Calculated properties

r2SCAN+rVV10 predicts that Ga4GeSb2Te (I-42m) has a density of 5.49 g/cm³, an energy above competing phases of 5 meV/atom and a cohesive energy of 3.25 eV/atom.
r2SCAN predicts that NbNiSi2 (P4/nmm) has a density of 6.28 g/cm³, an energy above competing phases of 29 meV/atom, a cohesive energy of 5.69 eV/atom and a states at Fermi level of 0.34 per eV per atom.
the Bethe-Salpeter equation for an X-ray absorption spectrum (on r2SCAN's bands) gives Mg2SnGeP4 (I-4) a cross-section at the first peak of the P K edge by the Bethe-Salpeter equation of 0.26 Mb.
at 0 K, r2SCAN gives DyYO3 (C2) a largest clamped Pockels coefficient r of 0.04 pm/V, a largest clamped n³r over the permittivity along the field of 0.02 pm/V and a clamped n³r in the best direction of 0.3 pm/V.